DFT results

| Formula | Symmetry | Case | Method | Length of the defect's N-O bond [Å] |
|---|---|---|---|---|
| ordered Hf0.5Zr0.5O2 | Pc | complex formed by lanthanum substituting for zirconium and nitrogen substituting for oxygen (La(Zr)–N(O)), polar o-phase, alternating Hf/Zr (001) layers, q = 0, 3-coordinate O site, defect point group C1 | RPBE at r²SCAN's lattice | 1.542 |